Simulation summary

HISS predicts that SbGaS<sub>2</sub>Te(010) surface (space group #9) (film thickness 9.3 Å) (remark: doubtful: it includes the strain energy of another functional's geometry) has a specific surface energy of 0.05 J/m^2.